First-principles data

When a neutral Sb vacancy in SrCuSb in P63/mmc (24-atom cell, from the pure elements) is calculated with r2SCAN, the formation enthalpy is 4.0 eV. When a neutral vacancy on the selenium sublattice (site 3 of 6) in Cd3HgSe6Zn2 in P3m1 (vs. pure elements, 36 atoms/cell) is calculated with PET-OMat-S (machine-learned potential), the formation enthalpy is 1.7 eV. When a neutral vacancy on the scandium sublattice (site 1 of 2) in InN4Sc2Y in R3m (vs. pure elements, 32 atoms/cell) is calculated with MACE-MPA-0 (machine-learned potential), the formation enthalpy is 7.2 eV. When a neutral vacancy on the oxygen sublattice (site 1 of 3) in Cd5O6Zn in P-3m1 (vs. pure elements, 36 atoms/cell) is calculated with PBE+D3(BJ) (remark: doubtful: it includes the strain energy of another functional's geometry), the formation enthalpy is 2.9 eV. When neutral antisite copper on the lutetium sublattice in Cu5Lu in F-43m (Lu-rich environment, 24 atoms per supercell) is calculated with r2SCAN, the formation enthalpy is 2.6 eV. When a neutral vacancy on the lanthanum sublattice in LaPd5 in P6/mmm (Pd-rich environment, 36 atoms per supercell) is calculated with rSCAN (remark: doubtful: it includes the strain energy of another functional's geometry), the formation enthalpy is 2.6 eV. We ran LDA on a neutral vacancy on the titanium sublattice in FeB-type SiTi (Ti-rich environment, 32 atoms per supercell) (remark: doubtful: it includes the strain energy of another functional's geometry) and found that its formation enthalpy is 3.6 eV. We ran MACE-MPA-0+D3(BJ) (machine-learned potential) on a neutral vacancy on the tin sublattice in cubic BaO3Sn in Pm-3m (vs. pure elements, 40 atoms/cell) and found that its formation enthalpy is 9.8 eV. We ran PET-OMAD-S (machine-learned potential) on a neutral Se vacancy (site 4 of 6) in PbSnSe2 in P1 (24-atom cell, from the pure elements) and found that its formation enthalpy is 2.0 eV. When neutral interstitial nitrogen in AlN5Sc3Y in R3m (vs. pure elements, 30 atoms/cell) is calculated with r2SCAN, the formation enthalpy is 2.8 eV. We ran LDA on a neutral Se vacancy (site 3 of 3) in Ga4Se3S in P3m1 (under -2.4% of biaxial strain in the (0001) plane, 32-atom cell, from the pure elements) (remark: doubtful: it includes the strain energy of another functional's geometry) and found that its formation enthalpy is 2.6 eV. When a neutral vacancy on the carbon sublattice (next to 2 Hf and 4 Ta) in C4HfTa3 in Pm-3m (vs. pure elements, 32 atoms/cell) is calculated with PBEsol (remark: doubtful: it includes the strain energy of another functional's geometry), the formation enthalpy is 1.0 eV. When a neutral vacancy on the mercury sublattice in ordered Cd0.5Hg0.5Se0.5Te0.5 in P3m1 (vs. pure elements, 36 atoms/cell) is calculated with r2SCAN, the formation enthalpy is 2.1 eV. We ran PET-OMat-S (machine-learned potential) on a neutral Y interstitial in YNbO4 in P2/c (24-atom cell, from the pure elements) and found that its formation enthalpy is 2.1 eV. When a neutral vacancy on the ruthenium sublattice in RuSc in R-3m ((111) biaxial strain ε = +2%, 32-atom cell, Sc-rich limit) is calculated with SevenNet-0 (machine-learned potential), the formation enthalpy is 0.3 eV. We ran MACE-MPA-0+D3(BJ) (machine-learned potential) on a neutral vacancy on the tin sublattice (next to 6 I) in ordered SnBr0.5I1.5 in P3m1 (vs. pure elements, 24 atoms/cell) and found that its formation enthalpy is 2.0 eV.